DFT results

HSE06 gives As3 Br3 O3 (P31m) a computed lowest direct bandgap of 3.77 eV. anisotropic Eliashberg theory in r2SCAN predicts that As1 Ti1 Zr1 (I4/mmm) has a r2SCAN superconducting critical temperature from the anisotropic Eliashberg equations of 0.0 K. In the lab, LuTaO4 (phase not stated) shows a density of 9.75 g/cm³. r2SCAN gives M'-type lutetium orthotantalate a mass per unit volume of 9.77 g cm⁻³, an energy relative to competing phases of -64 meV per atom and an E_coh per atom of 7.47 eV atom⁻¹. r2SCAN+rVV10, from the optical spectrum gives Sn4Sb5Te3 (P-3m1) a plasma frequency ωp of the free electrons of 3.92 eV. r2SCAN predicts that Nb1 S4 Sc1 (P2) has a mass per unit volume of 3.29 g cm⁻³, an energy relative to competing phases of 53 meV per atom and an E_coh per atom of 5.19 eV atom⁻¹. r2SCAN predicts that Be2 Pd3 Sr1 (P6/mmm) has a phonon-limited resistivity at 300 K along the most conductive direction (r2SCAN) of 5.09 uOhm cm, a resistivity anisotropy ρ_max/ρ_min (r2SCAN) of 3.52, a ρph(77 K) from Ziman's formula with r2SCAN of 1.47 uOhm cm, a temperature coefficient of resistivity (TCR) due to electron-phonon scattering at 300 K, calculated with r2SCAN of 0.388 % per K, a Drude transport lifetime τtr at T = 300 K of 17.4 fs and an intraband plasma energy at the r2SCAN level of 5.37 eV. r2SCAN predicts that Ga6 Mo1 Ru1 (Cmmm) has a mass per unit volume of 6.90 g cm⁻³, an energy relative to competing phases of 68 meV per atom and an E_coh per atom of 3.84 eV atom⁻¹. r2SCAN, of the electrons alone, at long wavelengths gives Na₂PbF₆ (sodium hexafluoroplumbate(IV)) (P-31m) an optical refractive index of 1.462 and a birefringence Δn of 0.003. r2SCAN gives Li3 Pb4 (P4/mmm) a mass per unit volume of 8.43 g cm⁻³, an E_coh per atom of 2.52 eV atom⁻¹ and an electronic DOS g(EF) of 0.44 per eV per atom. at 0 K, r2SCAN gives RbNaTa2O6 (R3m) a maximum clamped Pockels coefficient r^S of 85.82 pm/V, a clamped (n³r)_max of 882.8 pm/V and a max. n³r^S/ε (ε parallel to the field) of 7.42 pm/V. r2SCAN predicts that Ca1 Tl2 Y1 (Fm-3m) has a net magnetic moment μ of 0.00 μB per atom. r2SCAN predicts that CaSiF₆ (calcium fluosilicate) (R-3) has a net magnetic moment μ of 0.00 μB per atom. PBEsol gives Pb1 Pd1 Rh1 Sc1 (F-43m) a mass per unit volume of 11.04 g cm⁻³ and an electronic DOS g(EF) of 0.63 per eV per atom. r2SCAN predicts that Na2Sr(CO3)2 (P1) has a total (electronic + ionic) dielectric constant of 8.3. Boltzmann equation in PET-MAD, on a structure that the potential relaxed and DFT didn't gives Ba1 S3 Zn2 (P-4m2) (temperature: 300) a mean lattice thermal conductivity κL at 300 K (BTE, machine learning potential) of 3.24 W/m-K, a lattice thermal conductivity along the most conductive direction at 300 K from the Boltzmann transport equation with a machine-learned potential of 4.02 W/m-K, a Boltzmann-transport lattice thermal conductivity κl along the poorest-conducting direction at 300 K from a machine-learned force field of 1.67 W/m-K, a κL anisotropy (max/min) at 300 K from the phonon BTE with an ML potential of 2.42, a MLIP-BTE average κ_lat at 300 K with no isotope scattering of 3.29 W/m-K and an avg. phonon linewidth/frequency (300 K, BTE, ML potential) of 2.4 %. r2SCAN+rVV10 predicts that Cs1 O3 Te1 Tl1 (P2₁/c) has a mass per unit volume of 6.14 g cm⁻³, an energy relative to competing phases of 28 meV per atom and an E_coh per atom of 3.68 eV atom⁻¹.